First-principles data

PBEsol ΔSCF on r²SCAN+rVV10 geometries predicts that a C atom (bonded to 3 H and In; one of 3 alike) of intact adsorbed InMe3 on clean Si(100)-p(2×2) surface with asymmetric dimers (surface coverage 0.85 nm⁻²) (remark: its lab check passed, but had no case like this; at best metastable, as a reacted form is lower) has a C 1s BE (vs. E_vac of the adsorbate-free surface, one-point calibration to experiment) of 287.39 eV.
PBEsol ΔSCF on r²SCAN geometries predicts that interstitial Ru in α-Al2O3 [R-3c] (charge -2, atom: O with 4 Al at 1.80 to 2.33 Å, 1 Ru at 2.03 Å and 2 O at 2.20 to 2.28 Å, part of the defect) (remark: such values missed their lab check) has an O 1s XPS chemical shift relative to the defect-free host of -2.27 eV.
HSE06 on r²SCAN geometries gives an In atom (bonded to 6 O at 2.11 to 2.37 Å) (the lower in coupling of 2 such) in a-In2O3 (defect-free, melt-quenched sample 3) (remark: such values missed their lab check, which had only other elements; a learned potential made the glass) a ¹¹⁵In quadrupolar coupling constant C_Q of -222 MHz.
r²SCAN+rVV10 gives the reaction N-H* + Si2Cl6 → N-SiCl3* + SiHCl3 on amorphous Si3N4 with 4.3 NH2 and 4.3 NH per nm² (1.16 nm² cell) (remark: this method missed its lab check on barriers; a higher saddle may lie on the way; its edge-sharing tetrahedra may be unusually reactive; one patch of a glass that a learned potential made; the slab has a lower form) a transition-state energy relative to the separated reactants of -0.37 eV.
r²SCAN on r²SCAN+rVV10 geometries gives an S atom (bonded to H and C, and to Ru of the surface; donating an H bond to O) of intact adsorbed BuSH on Ru(0001)-(2×2) with 0.25 ML of O in hcp sites (surface coverage 0.99 nm⁻²) a Bader atomic charge q(S) in the electronic ground state of 0.00 e, a Bader charge on core-ionised S, counting the hole's positive charge of -0.13 e and a ΔN_Bader of the adsorbate (core-hole state minus ground state, overestimates charge transfer) of 0.62.
PBE0-D3(BJ)//ωB97X-D3(BJ) gives gaseous GaMe2(NHtBu) (name: (tert-butylamido)dimethylgallium) (remark: not checked against measurements) an adiabatic ionization energy of 7.48 eV.
BEEF-vdW on rev-vdW-DF2 geometries predicts that an ordered monolayer of the carboxylic acid C3H6O2 (R-COOH → RCOO* + ½ H2, R = ethyl) on clean Mo(110) single-crystal surface (4.09 molecules per square nanometre, with 2 in the computational cell) (remark: not checked against measurements; a carboxylate has bent over, and binds through its carbon too) has an energy change per molecule on reaction of the gas with the uncoated surface (negative if energy is released) of -1.83 eV.
optB88-vdW//rev-vdW-DF2 predicts that N(CH3)2 adsorbed on θ-CuAl2(001) with Al termination (remark: the same calculation in rev-vdW-DF2 missed its lab check) has a reaction energy to form it from the gases CH4, NH3 and H2 of 0.76 eV.